First-principles data

| crystal | space group | system | functional | remark | result |
|---|---|---|---|---|---|
| amorphous Ga2O3 | - | O atom (bonded to 3 Ga; 3.94 Å from the defect) at interstitial H (charge +1; as a hydroxyl; nearest metals Ga at 2.5 Å, Ga at 2.6 Å, Ga at 2.9 Å, Ga at 3.0 Å and Ga at 3.3 Å) | LAK on r²SCAN geometries | such values missed their lab check; a learned potential made the glass | quadrupole coupling C_Q of ¹⁷O 5.11 MHz |
| gas-phase reaction BMe2(acac) → BMe2 + acac | - | acac: acetylacetonato | a collision-limit estimate on ωB97M(2)//PBE0-D3(BJ) | not checked against measurements | log10 of an upper bound on the high-pressure rate constant in s⁻¹ (200 °C) -39.5; log10 of an upper bound on the high-pressure rate constant in s⁻¹ (300 °C) -28.9; log10 of an upper bound on the high-pressure rate constant in s⁻¹ (400 °C) -21.4 |
| quartz (silica) | P3₂21 | H interstitial (Hᵢ), charge 0, spin 1/2, about C2 symmetry, nucleus: O with 2 Si at 1.61 Å, 2.31 Å from the atom with the most spin, mean of 2 alike | r²SCAN on HSE06 geometries | this charge is never the stable one | quadrupole coupling eQVzz/h of ¹⁷O -5.29 MHz; net spin on the atom (in its Voronoi cell) 0.028 electrons |
| gas-phase reaction HfCpCl3 + HOSiH2OSiH2OH → Hf(OSiH2OSiH2OH)Cl3 + CpH | - | second reactant: a molecular model of a pair of neighbouring silanols; surface modeled: silica | transition-state theory with Eckart tunneling on r²SCAN-D4//ωB97X-D3(BJ) | not checked against measurements; a proton relay through the neighboring OH wasn't searched, and can be far lower; another of the model's groups binds in the highest saddle, which may lie too low | log10 of the rate constant in cm³ molecule⁻¹ s⁻¹ (100 °C, high-pressure limit) -17.7; log10 of the rate constant in cm³ molecule⁻¹ s⁻¹ (200 °C, high-pressure limit) -17.6; log10 of the rate constant in cm³ molecule⁻¹ s⁻¹ (300 °C, high-pressure limit) -17.5; log10 of the rate constant in cm³ molecule⁻¹ s⁻¹ (400 °C, high-pressure limit) -17.4 |
| the reaction cyclo[CCH2CH2CHCHCH2CH2CH]* → cyclo[CCCH2CH2CHCHCH2CH2]* + H* on Ru(0001) | - | - | harmonic transition-state theory on optB88-vdW//rev-vdW-DF2 | the same calculation in rev-vdW-DF2 missed its lab check on barriers | log10 of the forward rate constant in s⁻¹ (200 °C) 13.0; log10 of the forward rate constant in s⁻¹ (300 °C) 13.1; log10 of the forward rate constant in s⁻¹ (400 °C) 13.1; log10 of the backward rate constant in s⁻¹ (300 °C, per site at unit coverages) 7.4 |
| single Co adatom on one-layer MoTe₂ | - | - | transition-state theory on HSE06//r²SCAN+rVV10 with r²SCAN+rVV10's prefactor | the same calculation in r2SCAN+rVV10 missed its lab check on barriers; the adatom is metastable, as it's lower once it enters or rearranges the surface; assumes that the spin changes freely along the path | rate per path of hopping in the easiest direction (25 °C) 3.4e+11 s⁻¹; rate per path of hopping in the easiest direction (100 °C) 7.3e+11 s⁻¹ |
| Cu(111) (clean surface) | - | reaction [C5HF6O2]* + HfCp(NMe2)3 → NMe2* + [C5HF6O2]Hf(C5H5)(NMe2)2* (HfCp(NMe2)3 = (cyclopentadienyl)tris(dimethylamido)hafnium) at a full inhibitor layer of hexafluoroacetylacetone (enol) (bound by Hhfac → C5HO2F6* + ½ H2; 2.7 per nm²), 1.48 nm² of surface per supercell | rev-vdW-DF2//r²SCAN+rVV10 | not checked against measurements; from a constrained structure, not a true saddle | transition-state energy (relative to the separated reactants) 1.77 eV; activation barrier (from the adsorbed state) 2.30 eV |
| bare Si₀.₇₅Ge₀.₂₅(001)-2×1 surface, epitaxially strained to silicon (−1.0%) | - | reaction SiH2Cl2(g) → SiHCl2* + H* (dissociative adsorption; SiHCl2 goes to the Ge atom and H to the Si atom) at the two atoms of one dimer (bare Si and bare Ge), slab model with a 2.36 nm² lateral cell | HSE06-D3(BJ)//r²SCAN+rVV10 | not checked against measurements; one random arrangement of the alloy | adsorption energy before reaction (negative if bound) -0.64 eV; reaction energy (from the separated reactants to the product) -2.26 eV |
| MoOI₃(ads) on Si-terminated MoSi₂(112), tetragonal phase | - | - | detailed balance with unit sticking on RPBE//rev-vdW-DF2 | the same calculation in rev-vdW-DF2 missed its lab check on binding energies; some starts fell apart, so it may be short-lived | log10 of the desorption rate constant in s⁻¹ (200 °C) -3.1; log10 of the desorption rate constant in s⁻¹ (300 °C) 0.8; log10 of the desorption rate constant in s⁻¹ (400 °C) 3.5 |
| the gas-phase reaction BH2OC(CF3)(CHC(CF3)(O)) → BOC(CF3)(CHC(CF3)(O)) + H2 | - | - | r²SCAN+rVV10//PBE0-D3(BJ) | not checked against measurements | reaction enthalpy at 298 K 188.7 kJ/mol |
| 4H-silicon carbide | - | C-site O neighboring a Si vacancy (O_C–V_Si), 4H polytype, charge -1, spin 1/2, on the hexagonal site of C and the quasi-cubic site of Si, about C1 symmetry, nucleus: Si with 4 C at 1.83 to 1.91 Å, 1.83 Å from the atom with the most spin | hybrid DFT (HSE06) | - | net spin on the atom (in its Voronoi cell) 0.004 electrons; net s spin on the atom (in its PAW sphere) -0.004 electrons; net p spin on the atom (in its PAW sphere) -0.009 electrons; net d spin on the atom (in its PAW sphere) 0.009 electrons |
| bare (111) surface of Cu₂O | - | ordered monolayer of the thiol C6HF5S (R-SH → RS* + H*, R = pentafluorophenyl, H* on a surface anion), 2-molecule cell, 2.15 molecules/nm² | BEEF-vdW on rev-vdW-DF2 geometries | not checked against measurements; a non-stoichiometric surface may be more stable; includes a rearrangement of the surface | reaction energy per molecule (from the uncoated surface and the gas, negative if favourable) -1.89 eV |
| reaction Si2H6* → 2 SiH3* on Si/Ti-terminated C54-TiSi2(131) (axes a < b < c) | - | - | harmonic transition-state theory on optB88-vdW//rev-vdW-DF2 | the same calculation in rev-vdW-DF2 missed its lab check on barriers | log10 of the forward rate constant in s⁻¹ (200 °C) 4.8; log10 of the forward rate constant in s⁻¹ (300 °C) 6.1; log10 of the forward rate constant in s⁻¹ (400 °C) 7.1; log10 of the backward rate constant in s⁻¹ (300 °C, per site at unit coverages) -2.9; log10 of the reaction probability per collision from the gas (300 °C) 0.0 |
| W(110) (clean surface) | - | reaction Hf(NMe2)4 → C8H23HfN4* + H* (by C-H scission; Hf(NMe2)4 = tetrakis(dimethylamido)hafnium) at a full inhibitor layer of trichloro(propyl)silane (bound by Si(nPr)Cl3 → SiC3H7* + 3 Cl*; 1.3 per nm²), 1.48 nm² of surface per supercell | optB88-vdW//r²SCAN+rVV10 | not checked against measurements; the inhibitors move aside, over an unknown barrier | transition-state energy (relative to the separated reactants) -0.52 eV; activation barrier (from the adsorbed state) 0.92 eV; shift of the transition-state energy by the inhibitor (inhibited less uninhibited surface, each at its best site) 2.40 eV; reaction energy (from the separated reactants to the adsorbed products) -0.97 eV |
| a-InGaZnO₄ | - | O atom (bonded to 2 In and 1 Ga; 3.50 Å from the defect) at interstitial H (charge -1; as a hydroxyl; nearest metals Zn at 2.3 Å, Ga at 2.3 Å, Ga at 2.5 Å, Ga at 2.6 Å and Zn at 2.9 Å) | DFT (r2SCAN) | not checked against measurements; a learned potential made the glass; it may ionize in a larger cell; metals trap two of the electrons, and in HSE06 such forms are almost never as stable as charge +1; without the cell's charged background, about 0.2 eV higher per unit of positive charge; with the core hole its sign may differ | initial-state O 1s binding-energy shift (relative to its element's mean in the defect-free film) -0.30 eV; initial-state O 1s binding-energy shift (relative to the same atom without the defect) -0.32 eV |
| thermal ALD of CoSi on Co/Si-terminated CoSi(100) using Co(CO)₃(NO) and then Si₃H₈ | - | doses: 10 Pa for 2 s then 100 Pa for 10 s, with 5 s purges | a mean-field microkinetic model on optB88-vdW//rev-vdW-DF2 (worse than guessing on published processes) | this model missed its lab check; growth from the precursor alone may be false; the model has no sink for the precursor's carbon, so any that stays limits growth; saturation is unsure, as dense layers rebuild the surface; no growth of CoSi, with solid Si3N4 favoured; that may be false, as this functional puts deposition too far uphill; the precursor alone deposits more if its residues can form a compound; not yet steady | net Co growth per cycle (200 °C) 0.035 atoms/nm²; net Si growth per cycle (200 °C) 0.070 atoms/nm² |
| Mo(110) with 3.6 Cl per nm² on its terrace | - | etch step *MoO2 + *Cl → MoO2Cl(g) (the Mo is an adatom, and takes Cl from the terrace), 1.12 nm² cell | transition-state theory on rev-vdW-DF2//r²SCAN+rVV10 | not checked against measurements; a higher saddle may lie on the way; the products lie above the transition state | log10 of the rate constant of crossing the barrier in s⁻¹ (25 °C) 2.9; log10 of the rate constant of crossing the barrier in s⁻¹ (250 °C) 7.1; log10 of the rate constant of crossing the barrier in s⁻¹ (600 °C) 9.4 |
| gas-phase dissociative electron attachment e⁻ + GaMe2(NSi2H6) → GaMe2 + NSi2H6⁻ | - | - | ωB97M-V//ωB97X-D3(BJ) | not checked against measurements | thermochemical threshold energy at 0 K 1.31 eV |
| monoclinic hafnium oxide | P2₁/c | Hf-site Re (Re_Hf), net spin moment: 2 μB for charge -1, 3 μB for charge -2 | HISS | a lower electronic state was found; one charge is never the lowest (negative U); the spin is unsure; the carrier changes its orbital on the way; one vibration describes it poorly; the host also self-traps holes; from an extrapolated curve; such barriers missed their lab check, and real ones can be far lower | Marcus capture barrier (hole capture at charge -2) 0.81 eV |
| gas-phase reaction Zr(OMe)4 → ZrH(OMe)3 + HCHO | - | - | ωB97M(2)//PBE0-D3(BJ) | not checked against measurements | reaction enthalpy at 298 K 250.2 kJ/mol |
| gaseous TiCl4(OMe2) | - | name: tetrachloro(dimethyl ether)titanium | binary-encounter-Bethe (BEB) theory on Hartree-Fock orbitals with an ωB97M-V threshold | not checked against measurements; Hartree-Fock's electronic state may differ from DFT's | total electron-impact ionization cross section at 100 eV 21.3 Å²; total electron-impact ionization cross section at 200 eV 17.0 Å²; total electron-impact ionization cross section at 500 eV 9.98 Å²; total electron-impact ionization cross section at 1000 eV 6.06 Å² |
| gas-phase fragmentation of the IrOF₃⁻ anion to O⁻ and neutral IrF₃ | - | - | ωB97M-V//ωB97X-D3(BJ) | not checked against measurements; unsure, as CCSD(T) disagrees; a ground state's spin is unsure | dissociation energy at 0 K 6.43 eV |
| the reaction cyclo[CCCHCHCHCH]* → cyclo[CCCCHCHCH]* + H* on Al-terminated RuAl(100) | - | - | r²SCAN+rVV10//rev-vdW-DF2 | not checked against measurements | reaction energy (each species adsorbed separately) 0.70 eV |
| gaseous SiHF2I | - | name: difluoroiodosilane | r²SCAN-D4//ωB97X-D3(BJ) | not checked against measurements | adiabatic electron affinity 0.65 eV; anion vertical detachment energy 2.49 eV |